DFT results

With r²SCAN, we obtain for Sc<sub>5</sub>Si<sub>2</sub>Sb<sub>2</sub> (space group Cmce, No. 64) a magnetic moment of 0.00 μB per atom. With r²SCAN, we obtain for the (112) surface of Y3Al4 (space group Immm) a workfunction of 3.50 eV. With r2SCAN+rVV10, we obtain for Th<sub>2</sub>ZnGa<sub>3</sub> (space group Fmmm, No. 69) a density ρ of 9.31 g/cm3, an energy relative to the most stable decomposition products of -8 meV atom⁻¹, a crystal binding energy relative to isolated atoms of 4.58 eV/atom and a density of states at the Fermi energy of 0.39 per eV per atom. Calculations on the (21-30) surface of ThSi2 (space group P6/mmm) with r²SCAN yield a workfunction of 3.89 eV.